Simulation summary

With r2SCAN, we obtain for YbNiSi₂ in No. 63 a percent change of axes for 1 percent of volume (a) of 0.44, a percent change of axes for 1 percent of volume (b) of 0.29 and a percent change of axes for 1 percent of volume (c) of 0.27.
With r2SCAN, we obtain for CaLu₂O₄ in No. 62 (at 300 K) a lattice thermal conductivity within one 100 nm grain (a) of 1.5 W/(m K), a lattice thermal conductivity within one 100 nm grain (b) of 4.3 W/(m K) and a lattice thermal conductivity within one 100 nm grain (c) of 1.5 W/(m K).
Calculations on In₄As₃P in No. 215 with r2SCAN yield a Frohlich coupling (hole) of 0.20 and a Frohlich coupling (electron) of 0.054.
Calculations on thorium triselenide (ThSe₃) in No. 11 (at 300 K) with r²SCAN+rVV10 yield a median speed (heat carriers along the worst direction) of 0.96 km/s and a median lifetime (heat carriers along the worst direction) of 53 ps.
With r2SCAN, we obtain for As₂Se₂S in No. 160 a refractive indices for light polarised (across c) of 5.515 and a refractive indices for light polarised (along c) of 3.592. Experimentally, As2Se2S (amorphous) has a refractive index of 2.7 (at 1550 nm).
With r2SCAN, we obtain for zinc-blende beryllia a mean longitudinal polar phonon of 137 meV.
With r2SCAN, we obtain for SrSbO₂Cl in No. 63 a rms displacement along one axis at 298 K (Sr) of 0.095 Å, a rms displacement along one axis at 298 K (Sb) of 0.082 Å, a rms displacement along one axis at 298 K (O) of 0.096 Å and a rms displacement along one axis at 298 K (Cl) of 0.122 Å.
With r2SCAN, we obtain for Bi₂ZnSnO₆ in No. 14 an isochoric specific heat at 298 K of 0.300 J/(g K).
With r2SCAN, we obtain for defect chalcopyrite HgIn₂Te₄ (remark: signs depend on the cell's orientation) a second-harmonic coefficient (d14) of 144 pm/V and a second-harmonic coefficient (d31) of -20.6 pm/V.
With r²SCAN+U, we obtain for ZnMnCr2O6 in R3 (at 300 K) a lattice thermal conductivity of 13 W/(m K), an isotopically pure lattice thermal conductivity of 14 W/(m K), a lattice thermal conductivity in 100 nm grains of 7.0 W/(m K), a lattice thermal diffusivity of 4.4 mm²/s, an isochoric heat capacity of 3.09 MJ/(m³ K) and a heat capacity weighted anharmonic linewidth percent of frequency of 0.92.
With r2SCAN, we obtain for LaCuSeS in No. 14 a vibrational free energy (50 K) of 27 meV/atom, a vibrational free energy (100 K) of 22 meV/atom, a vibrational free energy (200 K) of 0.0 meV/atom, a vibrational free energy (298 K) of -34 meV/atom, a vibrational free energy (600 K) of -179 meV/atom and a vibrational free energy (1000 K) of -431 meV/atom.
Calculations on tin(II) sulfide (SnS) in No. 2 with r²SCAN with spin–orbit coupling (remark: The undoped crystal's own electrons and holes change the coefficient by 10 μV/K or more up to 10¹⁸ per cm³ at 900 K, and the second set's often at heavier doping and lower temperature too. Those values hang on the gap, and on giving electrons and holes the same relaxation time. r2SCAN usually makes a gap too narrow. HSE06 gives these bands a gap of 0.99 eV) yield a undoped Seebeck coefficient (best conducting, 600 K) of -649 μV/K, a undoped Seebeck coefficient (best conducting, 900 K) of -486 μV/K, a undoped Seebeck coefficient (second, 600 K) of 522 μV/K, a undoped Seebeck coefficient (second, 900 K) of 346 μV/K, a undoped Seebeck coefficient (third, 600 K) of 189 μV/K and a undoped Seebeck coefficient (third, 900 K) of 71 μV/K.
With r2SCAN, we obtain for AsS₅F in No. 1 a powder d of 13.8 pm/V, a largest d with pump and harmonic polarised alike of 26.9 pm/V and a Miller ratio of 0.162 pm/V.
With r2SCAN, we obtain for Ca2MgBiN in P4/mmm a rms displacement at 298 K (Ca, c) of 0.098 Å, a rms displacement at 298 K (Ca, perpendicular to c) of 0.085 Å, a rms displacement at 298 K (Mg, c) of 0.078 Å, a rms displacement at 298 K (Mg, perpendicular to c) of 0.132 Å, a rms displacement at 298 K (Bi, c) of 0.076 Å and a rms displacement at 298 K (Bi, perpendicular to c) of 0.097 Å.
Calculations on Co2AlO4 in Imma with r²SCAN+U (remark: without LO-TO splitting) yield a top optical phonon of 748 cm-1.
With r2SCAN, we obtain for La₆IrO₁₂ in No. 148 a volume of 16.0 Å³/atom.
With r2SCAN, we obtain for Ba₃MgTiWO₉ in No. 186 a powder d of 1.10 pm/V, a largest d with pump and harmonic polarised alike of 2.60 pm/V and a Miller ratio of 0.035 pm/V.
Calculations on conduction-band electrons in Bi₆Ti₃TeO₁₈ in No. 1 with r²SCAN with spin–orbit coupling yield a Seebeck coefficient at 900 K (doping 1e+18 per cm³) of -684 μV/K, a Seebeck coefficient at 900 K (doping 1e+19 per cm³) of -486 μV/K, a Seebeck coefficient at 900 K (doping 1e+20 per cm³) of -289 μV/K and a Seebeck coefficient at 900 K (doping 1e+21 per cm³) of -102 μV/K.
With r2SCAN, we obtain for NaBa₃RuO₆ in No. 167 (at 300 K) a frequency below which heat is carried (50%) of 47 cm-1 and a frequency below which heat is carried (90%) of 141 cm-1.
With r2SCAN, we obtain for Ca₃IrN₃ in No. 63 (at 300 K) a cubic forces at classical thermal displacements percent of harmonic of 18, a four phonon percent of heat carrying phonons scattering of 5 and a tunnelling percent of conductivity of 4.
With r²SCAN+U, we obtain for NiSn(PO₄)₂ in No. 11 a volume of 11.6 Å³/atom.
With PBEsol+U, we obtain for SrFeIrO5 in P-1 a static permittivity of 21.5.
With r2SCAN, we obtain for Pt₂Sn₃ in No. 194 a resistivity at 300 K (a) of 12 μΩ cm and a resistivity at 300 K (c) of 30 μΩ cm.
With HSE06 with spin–orbit coupling, we obtain for Pt₅TlAs in No. 123 a undoped Seebeck coefficient (300 K) of -2 μV/K, a undoped Seebeck coefficient (600 K) of -3 μV/K and a undoped Seebeck coefficient (900 K) of -5 μV/K.